DFT results

| formula | system | theory | remark | log10 of the first-order rate constant for reaction of the adsorbed species, in s⁻¹, at 400 °C |
|---|---|---|---|---|
| amorphous SiO2 with 4.1 OH per nm² | reaction O-[C5H13O2Si]* + MoOCl4 → O-MoCl4(O[C5H13O2Si])* at a full inhibitor layer of trimethoxy(propyl)silane (bound by Si(nPr)(OMe)3 + H* → SiC5H13O2* + CH4O; 2.8 per nm²), less one molecule per cell,, 1.45 nm² cell, gas at 10 Pa | transition-state theory on rev-vdW-DF2//r2SCAN+rVV10 | not checked against measurements; an unconfirmed saddle; one patch of a glass that a learned potential made; the slab has a lower form; with estimated vibrations | -6.4 |